DFT results

fcc Ca (Fm-3m)
functional: DFT-PBEsol
DOS near E_F (about ±0.2 eV): 1.286 states/eV per atom
mean Fermi speed: 3.617 10⁵ m/s

MoTe₄W, freestanding sheet, at an in-plane biaxial strain of +0.8%
functional: DFT-PBE
a: 3.576 Å
lattice parameter b: 6.195 Å
thickness d from the bottommost to the topmost atom: 3.608 Å